First-principles data

Formula & System & Functional & Remark & Result \\
\hline
amorphous In-Ga-Zn oxide (In:Ga:Zn = 1:3:2) & metal with a share of the trapped electrons at interstitial H (charge -1; with two electrons trapped on metals) & r²SCAN & such values missed their lab check, which had only other elements; a learned potential made the glass; some sites may ionize in a larger cell; some sites include a lasting rearrangement of the glass; most sites are probably less stable than at charge +1 & unsigned ¹¹⁵In QCC (C_Q), avg. of the 6 sites with In–O CN of 5 320 MHz \\
amorphous 2:1:1 indium-gallium-zinc oxide & nearest metal to an H on metal at an O vacancy holding two H (charge 0) & HSE06 on r²SCAN geometries & such values missed their lab check, which had only other elements; a learned potential made the glass; some sites include a lasting rearrangement of the glass & unsigned ¹¹⁵In QCC (C_Q), avg. of 8 In sites 267 MHz; min. absolute ¹¹⁵In QCC (C_Q, 8 In sites) 121 MHz; ¹¹⁵In C_Q magnitude (max. of 8 In sites) 398 MHz; 1σ variation over 8 In sites in the unsigned ¹¹⁵In NMR quadrupolar coupling C_Q 90 MHz; average of abs(C_Q) for indium-115 over the 5 sites where it is bound to 4 O and 1 H 292 MHz; average of abs(C_Q) for indium-115 over the 3 sites where it is bound to 5 O and 1 H 224 MHz \\
amorphous 5:1:6 indium-gallium-zinc oxide & metal atom (of those within 4 Å) whose 1s level changes most at interstitial H (charge +1) & LAK on r²SCAN geometries & such values missed their lab check, which had only other elements; a learned potential made the glass; some sites include a lasting rearrangement of the glass & unsigned ¹¹⁵In QCC (C_Q), avg. of 13 In sites 222 MHz; min. absolute ¹¹⁵In QCC (C_Q, 13 In sites) 124 MHz; ¹¹⁵In C_Q magnitude (max. of 13 In sites) 338 MHz; 1σ variation over 13 In sites in the unsigned ¹¹⁵In NMR quadrupolar coupling C_Q 62 MHz \\